{"compound": "MoSi", "space_group": "Pm-3m", "method": "LDA", "density of states within about 0.2 eV of the Fermi level [states/eV per atom]": 1.144, "mean Fermi velocity [10⁵ m/s]": 4.460}
{"compound": "TaRuFe4", "space_group": "F-43m", "method": "r2SCAN", "density of states within about 0.2 eV of the Fermi level [states/eV per atom]": 0.802, "spin polarisation near the Fermi level [%]": -37.82, "largest spin moment on one atom [μB]": 2.699}
{"compound": "Ti2NiAu", "space_group": "P4mm", "method": "SCAN+rVV10", "density of states within about 0.2 eV of the Fermi level [states/eV per atom]": 0.741, "mean Fermi velocity [10⁵ m/s]": 2.923}
{"compound": "Ti3O4", "space_group": "I4/mmm", "method": "PBEsol+SOC", "density of states within about 0.2 eV of the Fermi level [states/eV per atom]": 0.320}
{"compound": "κ-Co3AlC", "space_group": "Pm-3m", "method": "HSE06", "density of states within about 0.2 eV of the Fermi level [states/eV per atom]": 0.211}
{"compound": "RhNiSi4", "space_group": "R-3m", "method": "PBEsol", "density of states within about 0.2 eV of the Fermi level [states/eV per atom]": 0.190, "shear modulus (Hill average) [GPa]": 46.55, "Young's modulus (Hill average) [GPa]": 127.9, "elastic constant C11 [GPa]": 236.3, "elastic constant C12 [GPa]": 132.1, "elastic constant C13 [GPa]": 128.9}
{"compound": "Ta3Pt", "space_group": "Pm-3n", "method": "WC", "density of states within about 0.2 eV of the Fermi level [states/eV per atom]": 1.223}
{"compound": "InVSe2", "space_group": "P-6m2", "method": "r2SCAN", "density of states within about 0.2 eV of the Fermi level [states/eV per atom]": 0.553, "mean Fermi velocity [10⁵ m/s]": 3.577}
{"compound": "Cu6MgAl", "space_group": "Fm-3m", "system": "on the lattice of Pt6MgAl", "method": "PBEsol", "density of states within about 0.2 eV of the Fermi level [states/eV per atom]": 0.339}
{"compound": "YNiGa", "space_group": "P63/mmc", "method": "r2SCAN", "remark": "doubtful", "density of states within about 0.2 eV of the Fermi level [states/eV per atom]": 0.727}
{"compound": "SrLaAuGa", "space_group": "F-43m", "system": "on the lattice of CaLaAuGa", "method": "LDA", "density of states within about 0.2 eV of the Fermi level [states/eV per atom]": 0.631, "mean Fermi velocity [10⁵ m/s]": 5.082}
{"compound": "ZnGeAs2", "space_group": "P-4m2", "method": "PBEsol", "density of states within about 0.2 eV of the Fermi level [states/eV per atom]": 0.060, "energy relative to the I-42d structure [meV/atom]": 23.52}